First-principles data

According to r2SCAN, LiTaMoO6 [P21/c] has a formation energy of -2.52 eV/atom.